Calculated properties

monoclinic Ir₄TiHfSc₂(001) (Pm) was studied in PET-MAD, on structures that it relaxed and DFT didn't (remark: on the first side of (001), next to Ir and Sc), where its barrier to splitting adsorbed CO by a learned potential, which relaxed the structures equals 1.26 eV and its transition-state energy for splitting CO by a learned potential, which relaxed the structures equals -0.67 eV.

orthorhombic RuNi₄La (Cmmm) was studied in r²SCAN, where its shear modulus equals 57 GPa and its Young's modulus equals 151 GPa.